Simulation summary

Ti$_{2}$V$_{2}$SSe$_{7}$ [P3m1], in the Ti$_{2}$Mo$_{2}$SSe$_{7}$ lattice by r²SCAN+D3(BJ) => magnetic moment per atom 0.16 μB/atom